First-principles data

MoZn$_{2}$SrN$_{4}$ (space group Pnma) | r2SCAN | ρ 5.56 g cm⁻³ | E$_{compound}$ − E$_{competing}$ phases 9 meV atom⁻¹ | cohesive energy E$_{c}$ 4.29 eV atom⁻¹
HfMnAs (space group Pnma) | r2SCAN | B$_{0}$ 134 GPa